compound, space group, system, theory, remark, result
Hf4CN3, R-3m, -, DFT (r2SCAN), -, average second-order on-site IFC of Hf atoms 239 N/m; average second-order on-site IFC of C atoms 267 N/m; average second-order on-site IFC of N atoms 194 N/m
Rb3PdF5, P4/mbm, -, DFT (r2SCAN), has imaginary modes; without LO-TO splitting, top zone-centre optical mode 541 cm⁻¹
Ba2LuBiO6, R-3, mobile electrons, HSE06 + SOC, -, absolute Seebeck coefficient S(T = 300 K) at doping level N = 1e+18 cm⁻³ -366 uV/K; absolute Seebeck coefficient S(T = 300 K) at doping level N = 1e+19 cm⁻³ -179 uV/K; absolute Seebeck coefficient S(T = 300 K) at doping level N = 1e+20 cm⁻³ -53 uV/K
AgCuCdSiSe4, I-4, p-type carriers, r²SCAN + SOC, "The undoped crystal's own electrons and holes change the coefficient by 10 μV/K or more up to 10¹⁸ per cm³ at 600 K and up to 10¹⁹ at 900 K, and the second set's often at heavier doping and lower temperature too. Those values, of which some even have their sign reversed, hang on the gap, and on giving electrons and holes the same relaxation time. r2SCAN usually makes a gap too narrow. HSE06 gives these bands a gap of 1.32 eV", absolute Seebeck coefficient S(T = 300 K) at doping level N = 1e+18 cm⁻³ 538 uV/K; absolute Seebeck coefficient S(T = 300 K) at doping level N = 1e+19 cm⁻³ 348 uV/K; absolute Seebeck coefficient S(T = 300 K) at doping level N = 1e+20 cm⁻³ 186 uV/K; absolute Seebeck coefficient S(T = 300 K) at doping level N = 1e+21 cm⁻³ 96 uV/K